Calculated properties

| Crystal | Space group | Case | Theory | Remark | Result |
|---|---|---|---|---|---|
| VHfCN | R3m, #160 | +1.5% uniaxial strain along [1-100] | PET-MAD-S 1.6 (machine-learned potential) | - | E_strain 2.683 meV atom⁻¹; stress along the uniaxial loading direction (positive for tension) 5.506 GPa |
| Ag4CuAuTa2Te8 | I-4m2 | - | HSE06 | - | calculated minimum direct band gap 2.025 eV |
| Ru2Ni | C2/m, #12 | - | PBEsol | - | formation energy 0.16 eV/atom |
| ordered Cs1.5Rb0.5IrClBr5 | Pmm2, #25 | at 8 GPa | PBEsol | doubtful: the smearing may have much effect on the result | degree of spin polarisation around EF -6.38 %; largest local magnetic moment (spin contribution) 0.183 μ_B |
| Mn2GeSe4 | I-42m, #121 | -1.6% uniaxial strain along [001] | PBEsol | - | average lateral strain 1.008 % |
| Sc3Ti5N8 | R-3m | - | AM05 | doubtful: it includes the strain energy of another functional's geometry | formation energy -2.16 eV/atom |
| Cd2SnSe3S | Cm, #8 | +1.2% uniaxial strain along [001] | r2SCAN | - | average volume per atom 29.3 Å³ per atom |
| Sr2CuZn2Sb3 | P63/mmc | at 0.5 GPa | vdW-DF2 | - | average volume per atom 29.7 Å³ per atom |
| FePd | Pm-3m, #221 | - | MEAM (force field) | not the ground state | elastic stiffness constant C11 -309.7 GPa; elastic stiffness constant C12 359.6 GPa; elastic stiffness constant C44 92.99 GPa |
| VRuMn2 | P4/mmm, #123 | - | vdW-DF-cx | not the ground state | magnetic moment 0.67 μB/atom |
| AgSc2AsSe2 | I-4m2, #119 | - | PET-OMat-S (machine-learned potential) | - | average volume per atom 28.3 Å³ per atom |
| Pb3SeTe2 | Cmmm | at 2 GPa | r2SCAN | - | maximum distance from Pb to its first-shell neighbors 3.808 Å; volume change -4.102 % |